{"formula": "Al3Sc", "sg": "Pm-3m", "case": "Ge on Sc's site at the superlattice intrinsic stacking fault on (111), with a shift of 1/3[-1-12]", "xc": "RPBE on r2SCAN geometries", "remark": "not checked against measurements", "ΔE_seg (site adjacent to the fault plane, nearest position, negative = segregation favored) [eV]": -0.347}
{"formula": "Ge (germanium)", "sg": "Fd-3m, #227", "case": "Pb substituting for Ge at an intrinsic stacking fault (ISF) on (111), q = 0", "xc": "PBEsol on rescaled r2SCAN geometries (VASP)", "remark": "not checked against measurements", "ΔE_seg (site adjacent to the fault plane, nearest position, negative = segregation favored) [eV]": -0.047}
{"formula": "Al (aluminium)", "sg": "Fm-3m, #225", "case": "Co substituting for Al at the unstable stacking fault for 1/6[11-2] slip on (111)", "xc": "r²SCAN", "remark": "not checked against measurements", "ΔE_seg (site adjacent to the fault plane, nearest position, negative = segregation favored) [eV]": 0.014, "segregation energy at the lowest-energy site near the fault (negative = bound) [eV]": -0.048, "Δγ per 1% of sites (dilute random solution estimate) [mJ/m²]": 1.5}
{"formula": "Ru (ruthenium metal)", "sg": "Fm-3m, #225", "case": "substitutional Ga solute on the Ru site at a coherent (111) twin boundary", "xc": "RPBE on r2SCAN geometries", "remark": "not checked against measurements; the reference site may not be converged", "ΔE_seg (site adjacent to the fault plane, nearest position, negative = segregation favored) [eV]": 0.149, "segregation energy at the lowest-energy site near the fault (negative = bound) [eV]": -0.056}
{"formula": "Cu", "sg": "Fm-3m", "case": "Cu vacancy at the coherent twin boundary on (111)", "xc": "PBEsol on r2SCAN geometries", "remark": "not checked against measurements", "ΔE_seg (site adjacent to the fault plane, nearest position, negative = segregation favored) [eV]": 0.006}
{"formula": "GaAs (gallium(III) arsenide)", "sg": "F-43m, #216", "case": "P substituting for As at the (110) antiphase boundary, translated along the interface relative to the ideal geometry, total charge 0", "xc": "PBEsol on rescaled r2SCAN geometries (VASP)", "remark": "not checked against measurements; the reference site may not be converged", "ΔE_seg (site adjacent to the fault plane, nearest position, negative = segregation favored) [eV]": 0.022, "segregation energy at the lowest-energy site near the fault (negative = bound) [eV]": -0.022}
{"formula": "IrAl", "sg": "Pm-3m, #221", "case": "Pt substituting for Ir at the (110) antiphase boundary, shift vector 1/2[1-11], laterally offset from the ideal fault structure", "xc": "r²SCAN", "remark": "not checked against measurements", "ΔE_seg (site adjacent to the fault plane, nearest position, negative = segregation favored) [eV]": -0.894}
{"formula": "Rh(110) with one top-layer Rh atom replaced by Al", "xc": "BEEF-vdW on rescaled rev-vdW-DF2 geometries", "remark": "the same calculation in rev-vdW-DF2 missed its lab check on pure metals; reference state: run without spin, though it may be magnetic", "solute segregation energy (zero at the corresponding site 5.2 Å deep, negative where this site is more stable) [eV]": -0.22}
{"formula": "SiC (carborundum)", "sg": "P63mc, #186", "case": "arsenic occupying the silicon site at a triple Shockley fault with (5,3) stacking on the (0001) plane, 4H polytype, Zhdanov notation read towards the Si face, charge state +1", "xc": "r2SCAN (VASP)", "remark": "not checked against measurements; uncertain by about 0.01 eV from the potential step across the fault", "energy change on moving the guest from a bulk cubic site on its lower-energy side of the polar fault to the site nearest the fault plane (negative if bound) [eV]": 0.153, "energy change on moving the guest from a bulk cubic site on its lower-energy side of the polar fault to the lowest-energy site near the fault (negative if bound) [eV]": 0.085}
{"formula": "W in place of one Si atom 0.6 Å below the Co/Si-terminated CoSi(100) surface", "xc": "BEEF-vdW on rescaled rev-vdW-DF2 geometries", "remark": "the same calculation in rev-vdW-DF2 missed its lab check on pure metals", "solute segregation energy (zero at the corresponding site 4.4 Å deep, negative where this site is more stable) [eV]": -0.38}
{"formula": "ZnO", "sg": "P63mc", "case": "O vacancy at the prismatic stacking fault on (11-20), with a shift of 1/2[1-101], charge 0", "xc": "HSE06 on r2SCAN geometries", "remark": "not checked against measurements", "ΔE_seg (site adjacent to the fault plane, nearest position, negative = segregation favored) [eV]": -0.067, "segregation energy at the lowest-energy site near the fault (negative = bound) [eV]": -0.090}
{"formula": "AlP", "sg": "F-43m", "case": "interstitial He at the intrinsic stacking fault on (111), charge 0", "xc": "HSE06 on r2SCAN geometries (VASP)", "remark": "not checked against measurements", "defect–fault interaction energy at the energetically preferred fault site, negative if attractive [eV]": -0.185}